DFT results

Formula, Case, Functional, Remark, Result
amorphous Si3N4 with surface densities of 4.3 NH2 and 4.3 NH per nm², "AlCl3 adsorbed, surface cell area 1.16 nm²", r2SCAN+rVV10, one patch of a glass that a learned potential made; the slab has a lower form, shortest distance from the molecule's Al to the surface's N 1.91 Å; shortest distance from the molecule's Cl to the surface's H 2.43 Å; elongation of the molecule's most stretched Al-Cl bond on adsorption 4 %; net Bader charge of the adsorbed molecule -0.03 e
clean (100) surface of TiN, "trimethylaluminium adsorbed, surface cell area 1.16 nm²", r2SCAN+rVV10, -, shortest distance from the molecule's Al to the surface's N 1.94 Å; shortest distance from the molecule's C to the surface's Ti 2.61 Å; elongation of the molecule's most stretched Al-C bond on adsorption 3 %; net Bader charge of the adsorbed molecule 0.03 e